First-principles data

We ran HSE06 hybrid DFT on SrCaSnPbTe4 in P2/m (under uniaxial strain of +1% in the [010] direction) and found that its calculated direct gap Eg,dir is 1.728 eV, its directional harmonic mean hole mass ⟨1/mh*⟩⁻¹ is 0.313 m0, its ΔE vs. the undeformed cell is 0.280 meV atom⁻¹ and its uniaxial tensile stress (negative in compression) is 0.458 GPa. When LuF3 in Pmmn (on the lattice of LaF3) is calculated with HSE06 hybrid DFT, the calculated direct gap Eg,dir is 7.925 eV and the directional harmonic mean hole mass ⟨1/mh*⟩⁻¹ is 2.344 m0. When W3S2Se4 in P3m1 is calculated with DD-r²SCANH, the calculated direct gap Eg,dir is 1.253 eV. We ran HSE06 hybrid DFT on LiLuO2 in I41/amd (+0.75% biaxial strain in the (110) plane) and found that its calculated direct gap Eg,dir is 5.675 eV.